Simulation summary

Crystal, Symmetry, Case, Method, Remark, Result
HZO, Pc, "Sr–Ta complex (Sr_Hf–Ta_Hf), polar orthorhombic phase, Hf and Zr in alternate (001) planes, charge -2, spin 1/2, about C1 symmetry, nucleus: O with 1 Ta at 2.13 Å, 2 Zr at 2.17 to 2.20 Å and 1 Hf at 2.24 Å, 2.13 Å from the atom with the most spin", r²SCAN on HSE06 geometries, -, electric quadrupole interaction constant eQV_zz/h of O-17 0.92 MHz; ∫(ρ↑ − ρ↓) dV over the atom's Voronoi cell 0.040 electrons
baddeleyite-type hafnia, -, "Ti–N complex (Ti_Hf–N_i), charge 0, spin 1/2, about C1 symmetry, nucleus: O with 1 Ti at 1.94 Å and 2 Hf at 2.05 to 2.11 Å, 2.94 Å from the atom with the most spin", hybrid DFT (HSE06), "this charge is never the stable one; the sign means little, as η is near 1", electric quadrupole interaction constant eQV_zz/h of O-17 -2.00 MHz; η 0.90